Calculated properties

InGa2Al3Sb6 [Pmm2] by DFT-PBEsol -> bulk modulus 51 GPa
Ti2N2O [I4/mmm] by PET-OMAD-S (machine-learned potential) -> bulk modulus 174 GPa
NaLiNb2S4 [P-3m1] by optB88-vdW -> bulk modulus 84 GPa
Nb2Zn [P4/nmm] by DFT-HSE06 -> bulk modulus 140 GPa
HfZrN2O [I4mm] by DFT-r2SCAN -> bulk modulus 165 GPa
TaZrMn4 [F-43m] by DFT-r2SCAN (remark: doubtful) -> bulk modulus 180 GPa
Sc4Cu3 [R-3m] by SevenNet-l3i5 (machine-learned potential) -> bulk modulus 85 GPa
Co9CuPd2 [Immm] by MACE-MPA-0 (machine-learned potential) -> bulk modulus 184 GPa
MgZrCuZn [F-43m] by DFT-HSE06 -> bulk modulus 94 GPa
Ti2VCN2 [Cm] by PET-OMat-S (machine-learned potential) -> bulk modulus 258 GPa
In6Sb3Te2Se [C2/m] by MACE-MPA-0 (machine-learned potential) -> bulk modulus 47 GPa
In3Al2P3Sb2 [R3m] by DFT-PBEsol -> bulk modulus 59 GPa
VRuCo2 [P4/mmm] by DFT-PBEsol -> bulk modulus 286 GPa
KZnSb [P4/nmm] by DFT-PBEsol -> bulk modulus 26 GPa
Ta2W2Cu [C2/m] by EAM (force field) -> bulk modulus 188 GPa
FrTlIBr [P2/m] by DFT-PBEsol -> bulk modulus 15 GPa
MgSc3Pt2 [P4/mmm] by PET-MAD-S 1.6 (machine-learned potential) -> bulk modulus 83 GPa
Ti4CN3 [P2/m] by MACE-MPA-0 (machine-learned potential) -> bulk modulus 271 GPa
Pd6Au2CdAg3 [I4mm] by SevenNet-0 (machine-learned potential) -> bulk modulus 126 GPa
Mg2LaGdSc4Pt4 [C2/m] by DFT-PBEsol -> bulk modulus 81 GPa
In2Al5P3Sb4 [R3m] by DFT-PBEsol -> bulk modulus 59 GPa
PbCrF6 [R-3] by SevenNet-0 (machine-learned potential) (remark: doubtful: it relaxed to a cell whose proportions differ from the given one's by over 8%) -> bulk modulus 8 GPa
InGa4Sb2P3 [Cm] by PET-MAD-S 1.6+D3(BJ) (machine-learned potential) -> bulk modulus 64 GPa
CaZnGa2 [Cmcm] by DFT-PBEsol -> bulk modulus 58 GPa
MgYIr4 [F-43m] by DFT-PBEsol -> bulk modulus 216 GPa
ZrTiS4Br3Cl [P1] by rVV10 -> bulk modulus 25 GPa
Rb2Fe3IrAs4 [C222] by PET-OMat-S (machine-learned potential) -> bulk modulus 40 GPa
LaAgPdAu [Pmmm] by DFT-PBEsol -> bulk modulus 97 GPa
Sr2Mn4PbGe3 [Amm2] by DFT-r2SCAN (remark: doubtful: it relaxed to a cell whose proportions differ from the given one's by over 8%) -> bulk modulus 53 GPa
Mg2AlGa3O8 [R-3m] by DFT-PBEsol -> bulk modulus 179 GPa
CdHg2Se2Te [Imm2] by DFT-r2SCAN -> bulk modulus 46 GPa
Hf8Co2MgAg [I4/mmm] by PET-OMat-S (machine-learned potential) -> bulk modulus 106 GPa